Computed values

| Formula | System | Theory | Remark | Share of the named motion in the band [%] |
|---|---|---|---|---|
| clean Si(001)-(2×1) surface | band of the rock of SiH2 bonded to Cl and Si (mixed with the motion of the slab's own bonds; one mode per cell) at the reacting site after the step SiH3Cl(g) → SiH2Cl* + H* (at the two atoms of one dimer (bare Si and bare Si)), in-plane cell area of 2.4 nm² | r²SCAN+rVV10 | the product may have lower forms | 65 |